First-principles data

## Rb₆O₂BrCl (Cmmm, orthorhombic)
r2SCAN+rVV10 results
electron density of states mass: 0.38 m_e
effective density of conduction states at 300 K: 5.8e+18 per cm³
distance to the next conduction band: 1.46 eV
hole mass: 1.6 m_e
hole density of states mass: 3.4 m_e
effective density of valence states at 300 K: 1.6e+20 per cm³

## C₁₂H₂₁F₂NO₃S (P2₁, monoclinic)
r2SCAN+rVV10 results
electron density of states mass: 9.6 m_e
effective density of conduction states at 300 K: 7.4e+20 per cm³
distance to the next conduction band: 0.00 eV
hole mass: 35 m_e
hole density of states mass: 17 m_e
effective density of valence states at 300 K: 1.7e+21 per cm³

## Na₃UF₇ (Cm, monoclinic)
r2SCAN+U results
electron density of states mass: 28 m_e
effective density of conduction states at 300 K: 3.8e+21 per cm³
distance to the next conduction band of its spin: 0.11 eV
distance to the conduction bottom of the other spin: 0.90 eV
hole density of states mass: 28 m_e
effective density of valence states at 300 K: 3.8e+21 per cm³

## Cs2KNpF6 (R-3m)
r²SCAN results
electron density of states mass: 0.32 m_e
effective density of conduction states at 300 K: 4.6e+18 per cm³
distance to the next conduction band of its spin: 0.57 eV
distance to the conduction bottom of the other spin: 0.12 eV
hole density of states mass: 34 m_e
effective density of valence states at 300 K: 5.1e+21 per cm³

## Li₂AgPO₄ (I-42m, tetragonal)
r²SCAN results
electron density of states mass: 0.48 m_e
effective density of conduction states at 300 K: 8.4e+18 per cm³
distance to the next conduction band: 3.56 eV
hole mass: 1.7 m_e
hole density of states mass: 6.3 m_e
effective density of valence states at 300 K: 3.9e+20 per cm³

## MnPaSe₃ (Cmcm, orthorhombic)
r²SCAN results
electron density of states mass: 12 m_e
effective density of conduction states at 300 K: 1e+21 per cm³
distance to the next conduction band of its spin: 0.03 eV
hole mass: 1.9 m_e
hole density of states mass: 2.2 m_e
effective density of valence states at 300 K: 8.1e+19 per cm³

## RbMnHP₃O₁₀ (C2/c, monoclinic)
r2SCAN+U results
electron density of states mass: 1.4 m_e
effective density of conduction states at 300 K: 4.3e+19 per cm³
distance to the next conduction band of its spin: 1.04 eV
distance to the conduction bottom of the other spin: 2.61 eV
hole mass: 4.2 m_e
hole density of states mass: 3.3 m_e

## CaGaO(BO₃) (Ccc2, orthorhombic)
r²SCAN results
electron density of states mass: 0.52 m_e
effective density of conduction states at 300 K: 9.4e+18 per cm³
distance to the next conduction band: 1.85 eV
hole mass: 17 m_e
hole density of states mass: 20 m_e
effective density of valence states at 300 K: 2.3e+21 per cm³

## RbCaTaS4 (P21/m)
r2SCAN+rVV10 results
electron density of states mass: 2.0 m_e
effective density of conduction states at 300 K: 7e+19 per cm³
distance to the next conduction band: 0.23 eV
hole mass: 1.5 m_e
hole density of states mass: 3.5 m_e
effective density of valence states at 300 K: 1.6e+20 per cm³

## Rb₂MoIBr₅ (I4mm, tetragonal)
r2SCAN+U+rVV10 results
electron density of states mass: 2.2 m_e
effective density of conduction states at 300 K: 8e+19 per cm³
distance to the next conduction band of its spin: 1.30 eV
hole mass: 1.4 m_e
hole density of states mass: 2.8 m_e
effective density of valence states at 300 K: 1.2e+20 per cm³

## CuGaZrSe₃ (Cmcm, orthorhombic)
r²SCAN results
electron density of states mass: 3.5 m_e
effective density of conduction states at 300 K: 1.6e+20 per cm³
distance to the next conduction band: 0.00 eV
hole mass: 0.50 m_e
hole density of states mass: 0.74 m_e
effective density of valence states at 300 K: 1.6e+19 per cm³

## Rb₃Li₂PuBr₉ (P-3m1, trigonal)
r2SCAN+rVV10 results
electron density of states mass: 9.1 m_e
effective density of conduction states at 300 K: 6.9e+20 per cm³
distance to the next conduction band of its spin: 0.17 eV
hole mass: 2.2 m_e
hole density of states mass: 4.7 m_e
effective density of valence states at 300 K: 2.5e+20 per cm³

## Ca3Al3N5 (P-1)
r²SCAN results
electron density of states mass: 0.39 m_e
effective density of conduction states at 300 K: 6.1e+18 per cm³
distance to the next conduction band: 0.76 eV
hole mass: 2.5 m_e
hole density of states mass: 4.1 m_e
effective density of valence states at 300 K: 2.1e+20 per cm³

## Na₂Tl₃Br₅ (C2/m, monoclinic)
r2SCAN+rVV10 results
electron density of states mass: 0.86 m_e
effective density of conduction states at 300 K: 2e+19 per cm³
distance to the next conduction band: 1.01 eV
hole mass: 1.2 m_e
hole density of states mass: 1.3 m_e
effective density of valence states at 300 K: 3.7e+19 per cm³

## C₂H₅N₃S₂ (P2₁, monoclinic)
r2SCAN+rVV10 results
electron density of states mass: 7.2 m_e
effective density of conduction states at 300 K: 4.8e+20 per cm³
distance to the next conduction band: 0.00 eV
hole mass: 5.3 m_e
hole density of states mass: 5.9 m_e
effective density of valence states at 300 K: 3.6e+20 per cm³

## cubic HfO2 (Fm-3m)
r²SCAN results
electron density of states mass: 1.9 m_e
effective density of conduction states at 300 K: 6.5e+19 per cm³
distance to the next conduction band: 1.54 eV
hole mass: 0.73 m_e
hole density of states mass: 2.8 m_e
effective density of valence states at 300 K: 1.2e+20 per cm³